DFT results

At the PBE level, orthorhombic HfZr₂N₃ [No. 65] shows a DOS near E_F (about ±0.4 eV) of 0.308 states/eV per atom.

Measurements on MnSi (P213) find an ordered moment of 0.4 μB (cubic B20, for Mn, helimagnetic ordered state). According to PBE, FeSi-type MnSi has a DOS near E_F (about ±0.2 eV) of 0.606 states/eV per atom, an electron spin polarization in an energy window around E_F of -54.51 % and a largest on-site spin moment of 1.023 Bohr magnetons.

At the rev-vdW-DF2 level, trigonal MoSnTe₄ [No. 156] (remark: without LO-TO splitting) shows a highest-frequency Γ mode without LO–TO splitting of 214 1/cm.

At the GFN1-xTB (tight binding) level, rhombohedral ordered Ge₀.₁₂₅Si₀.₈₇₅C [No. 160] (biaxially strained by +1.6% in the (0001) plane) shows a m_e* of 0.58 m_e.

According to B3LYP, monoclinic CuGaW₂O₈ [No. 15] has a calculated minimum direct band gap of 2.124 eV.

According to HSE06@PBE, tetragonal Rb₂CaH₄ [No. 139] ((110) in-plane biaxial strain of -3%, no out-of-plane cell relaxation) has a calculated minimum direct band gap of 4.468 eV.

At the MACE-MPA-0 (machine-learned potential) level, orthorhombic ZrSi₄CGe₄ [No. 44] (remark: without LO-TO splitting) shows a highest-frequency Γ mode without LO–TO splitting of 479 1/cm.

According to PBEsol, NbWCr2N2 [P4/nmm] (+1.5% biaxial strain in the (100) plane) has a calculated band-gap energy of 0.00 eV.

At the PBE level, hexagonal ScVPSb [No. 186] (pressure: 20 GPa) shows a cell volume per atom of 16.2 Å3/atom.

Experiment gives AlAs (F-43m) a longitudinal speed of sound of 5.7 km/s (approximate, derived from GaAs/AlAs superlattice line frequencies with elastic model, along growth axis, Raman folded acoustic phonons) and a Debye temperature of 416 K (single crystal). Experiment gives AlAs (zincblende, F-43m) a Poisson's ratio of 0.3 and a Vickers hardness of 5 GPa. According to PBEsol, SC16 AlAs has a polycrystalline Poisson's ratio ν (Hill average) of 0.254, a theoretical Vickers hardness (H_v, empirical model) of 6.397 GPa, a speed of sound (longitudinal, polycrystalline) of 5.635 km/s, a S-wave velocity of the polycrystalline material of 3.238 km/s and a Debye characteristic temperature from elastic data of 388.5 K.

According to PET-MAD-S 1.6 (machine-learned potential), monoclinic SiGe₂N₄ [No. 11] has a cell volume per atom of 11.6 Å3/atom.

According to PET-OMat-S (machine-learned potential), cubic RhAl₃ [No. 221] ([111] axis strained by +2%, remaining dimensions unchanged) (remark: without LO-TO splitting) has a highest-frequency Γ mode without LO–TO splitting of 352 1/cm.

According to PBE0, tetragonal ordered GaP₀.₅Sb₀.₅ [No. 115] (biaxially strained by +1% in the (001) plane) has a calculated minimum direct band gap of 1.555 eV.

At the HSE06@PBE level, cubic CsKTeCl₆ [No. 216] ([110] axis strained by +2%, remaining dimensions unchanged) shows a calculated band-gap energy of 3.47 eV.

According to rigid-ion Morse (force field), Ba3ZrSn2O9 [P4/mmm] has a Voigt–Reuss–Hill shear modulus of 97.13 GPa, a Hill Young's modulus E_H of 243.0 GPa, a polycrystalline Poisson's ratio ν (Hill average) of 0.251, a speed of sound (longitudinal, polycrystalline) of 6.534 km/s, a S-wave velocity of the polycrystalline material of 3.767 km/s and a Debye characteristic temperature from elastic data of 512.9 K.

Experiment gives unstrained SiC (6H, P63mc) an electron mass of 0.69 m_e. According to PBEsol, wurtzite SiC (biaxially strained by -0.8% in the (101̄0) plane) has a m_e* of 0.35 m_e.

At the SevenNet-l3i5 (machine-learned potential) level, hexagonal Pt₂Cu₃Al₃ [No. 187] shows an elastic tensor component C11 of 178.1 GPa, an elastic tensor component C12 of 158.7 GPa, an elastic tensor component C13 of 79.23 GPa, an elastic tensor component C33 of 246.0 GPa and an elastic tensor component C44 of -3.91 GPa.

According to PBEsol, perovskite Sc₃AlN (remark: without LO-TO splitting) has a highest-frequency Γ mode without LO–TO splitting of 516 1/cm.

At the MACE-MPA-0 (machine-learned potential) level, Ta3Nb2P5 [Cm] shows a formation energy of -0.92 eV/atom.

At the r2SCAN level, Ba2SrWO6 [R-3] (+0.5% uniaxial strain along [0001]) shows a calculated band-gap energy of 3.43 eV.

According to r2SCAN, defect chalcopyrite CdGa₂Se₄ (biaxially strained by +1% in the (110) plane) has a hole effective mass (harmonic mean over directions) of 0.385 m_e, an E_strain of 1.088 meV atom⁻¹ and an average of the two in-plane principal stresses (tension taken as positive) of 0.764 GPa.

At the revTPSS level, LaBiAl2O6 [P-3m1] shows a cell volume per atom of 13.3 Å3/atom.

According to PBEsol, tetragonal ordered Cs₀.₅Na₀.₅F [No. 123] has a m_e* of 0.52 m_e.

According to SevenNet-0 (machine-learned potential), SrPd2As2 [I4/mmm] has a formation energy of -0.79 eV/atom.